{"compound": "orthorhombic BiTaO4", "space_group": "Pnc2", "method": "r2SCAN meta-GGA", "high-frequency relative permittivity": 5.48, "vibrational part of the static dielectric constant": 39.1, "optical refractive index": 2.34, "n_max − n_min": 0.262, "below-gap reflectance": 0.161, "αel [Å³ per formula unit]": 11.8}
{"compound": "orthorhombic Ba2Sc2O5", "space_group": "Ima2", "system": "T = 300 K", "method": "r2SCAN meta-GGA", "ω at 50% κph accumulation [1/cm]": 45, "ω at 90% κph accumulation [1/cm]": 288}
{"compound": "Mg2Rh", "space_group": "I4/mmm", "method": "r2SCAN meta-GGA", "Mg phonon band center [1/cm]": 249, "Rh phonon band center [1/cm]": 132}
{"compound": "GeO2N", "space_group": "Pm", "method": "r2SCAN and r2SCAN+rVV10", "highest polar LO phonon frequency [1/cm]": 2409}
{"compound": "monoclinic AgGe2As3", "space_group": "Cc", "system": "T = 300 K", "method": "r2SCAN meta-GGA", "remark": "metallic, and in good metals electrons carry most of the heat; the lattice part leaves out scattering by electrons, so may be too high", "κL [W/m·K]": 4.0, "isotopically pure κph [W/m·K]": 4.0, "κph with boundary scattering for 100 nm grains [W/m·K]": 2.1, "thermal diffusivity α (lattice only) [mm²/s]": 2.4, "CV [MJ/(m³ K)]": 1.64, "mode-heat-capacity-weighted average anharmonic linewidth as a percentage of frequency": 1.6}
{"compound": "monoclinic Mo2OF8", "space_group": "C2/m", "method": "r2SCAN+U+rVV10", "remark": "has imaginary modes; without LO-TO splitting", "maximum zone-center phonon frequency (no LO-TO splitting) [1/cm]": 743}
{"compound": "cubic ZrSnF6", "space_group": "Fm-3m", "system": "holes", "method": "r2SCAN with spin–orbit coupling", "maximum PF/τ at 300 K [×10¹⁰ W/(m K² s)]": 14, "maximum PF/τ at 600 K [×10¹⁰ W/(m K² s)]": 35, "maximum PF/τ at 900 K [×10¹⁰ W/(m K² s)]": 48}
{"compound": "CaSiO3", "space_group": "P21/m", "method": "r2SCAN meta-GGA", "remark": "without LO-TO splitting", "maximum zone-center phonon frequency (no LO-TO splitting) [1/cm]": 1057}